compound & space group & system & functional & remark & highest zone-center phonon [cm-1] \\
\hline
OsRuFe2P8 & C2/m & +2% uniaxial strain along [001], other dimensions held & SevenNet-0+D3(BJ) (machine-learned potential) & without LO-TO splitting & 408 \\
ordered PbGe$_{0.5}$Sn$_{0.5}$ & R$\bar{3}$m & - & PBEsol & without LO-TO splitting & 225 \\
ordered Ga$_{0.5}$Al$_{0.5}$BN$_{2}$ & Amm2 & (001) biaxial strain, ε = -0.75% & PBEsol & without LO-TO splitting & 949 \\
TiRhCuGa & F$\bar{4}$3m & (111) biaxial strain, ε = +1.2% & r2SCAN & without LO-TO splitting & 241 \\
ordered In$_{0.25}$Ga$_{0.75}$As & P3m1 & - & r2SCAN & without LO-TO splitting & 269 \\
Mg2Ga2Se5 & P-3m1 & - & PET-MAD-S 1.6+D3(BJ) (machine-learned potential) & without LO-TO splitting & 344 \\
In4S4TeSe & Imm2 & +4.5% shear strain between [010] and [001] & r2SCAN & without LO-TO splitting & 346 \\
Mg6Ga3Si2Ge & C2 & -0.8% biaxial strain in the (001) plane & PET-OMAD-S (machine-learned potential) & without LO-TO splitting & 327 \\
Sr2CaS3 & P-3m1 & - & PBEsol & without LO-TO splitting & 289 \\
CaS2 & Immm & - & HSE06 & without LO-TO splitting & 502 \\
ordered Cd$_{0.75}$Zn$_{0.25}$Te$_{0.75}$S$_{0.25}$ & Pmm2 & ε_[001] = -2%, uniaxial & Stillinger-Weber (force field) & without LO-TO splitting & 388 \\
VTi$_{2}$SiC$_{4}$ & P3m1 & ε_[11$\bar{2}$0] = -0.5%, uniaxial & PET-OMat-S (machine-learned potential) & without LO-TO splitting & 752 \\
CdPbTe2 & R-3m & - & r2SCAN & without LO-TO splitting & 114 \\
ZnHfN$_{2}$ & I4$_{1}$/amd & - & LDA & without LO-TO splitting & 580 \\
antiperovskite Ca$_{3}$SnO & - & - & rev-vdW-DF2 & without LO-TO splitting & 322 \\
rubidium potassium gold antimonide (RbK4AuSb2) & R-3m, no. 166 & - & HSE06 & without LO-TO splitting & 167 \\
HfPd$_{2}$Cu & P4/mmm & - & r2SCAN & without LO-TO splitting & 196 \\
CaB$_{2}$C$_{2}$ & Pnnm & - & PET-OMAD-S (machine-learned potential) & without LO-TO splitting & 1063 \\
Sr$_{2}$SnO$_{4}$ (strontium orthostannate) & P2$_{1}$/m & - & r2SCAN & without LO-TO splitting & 713 \\
ordered AlAs$_{0.8}$Sb$_{0.2}$ & I$\bar{4}$ & - & PBEsol & without LO-TO splitting & 347 \\
HfTiMoCu & P4mm & cell parameters taken from HfTiMoPd & PBEsol & without LO-TO splitting & 258 \\
MnSnF$_{6}$ & P$\bar{1}$ & cell parameters taken from CuSnF$_{6}$ & r2SCAN & without LO-TO splitting & 595 \\
YAlF$_{6}$ & Fm$\bar{3}$m & +3% (001) biaxial strain, out-of-plane dimension fixed & r2SCAN & without LO-TO splitting & 611 \\
ordered PbS$_{0.5}$Se$_{0.5}$ & I4$_{1}$/amd & - & AM05 & without LO-TO splitting & 179 \\